amorphous InGaZnO4 of low density (5.53 g/cm³), In atom (bonded to 6 O; 3.07 Å from the defect) at interstitial H (charge +1; as a hydroxyl; nearest metals In at 2.6 Å, Zn at 2.7 Å, In at 2.8 Å, Ga at 3.0 Å and In at 3.1 Å)
functional: r2SCAN
remark: such values missed their lab check, which had only other elements; a learned potential made the glass
¹¹⁵In NQCC (C_Q): -151 MHz
electric field gradient asymmetry parameter: 0.17